DFT results

Formula, Space group, System, Theory, Result, observed
Zn3Hg3CdTe7, "R3m, #160", "point defect V(Te)⁰ (site 2 of 7), 42-atom simulation cell, with respect to the elemental phases", r²SCAN, defect formation energy 1.85 eV, -
α-CsReO4, I41/amd, "(001) surface, 11.0 Å film", HSE06@PBE, electron affinity 2.67 eV, -
AlSb(0 1 0) surface, "Cm, #8", slab thickness = 4.8 Å, WC, calculated E_g 0.00 eV, "bulk AlSb (zincblende, F-43m): band gap 1.65 eV"
K2VFCl4, P4/mmm, -, r²SCAN-L, mean density of states in a window of roughly ±0.4 eV centred on E_F 0.364 states/eV per atom; electron spin polarization in an energy window around E_F 100 %; largest local magnetic moment (spin contribution) 1.842 μ_B, -
CaYCuTe3, P21/m, "(010) surface, 4.2 Å film", PBEsol, surface energy 0.49 J/m2, -
PbSr4Se5, "I4/m, #87", -, PBEsol, E_f -1.77 eV per atom, -
Al8C3N4, R-3m, "Cu substituting for Al (next to 1 C and 3 N), 1 in 24", r²SCAN, substitution energy E_sub 4.91 eV, -
ordered In0.2Al0.8P0.6Sb0.4(11-20) surface, "R3m, #160", slab thickness = 6.2 Å, HSE06, electron affinity 4.75 eV, -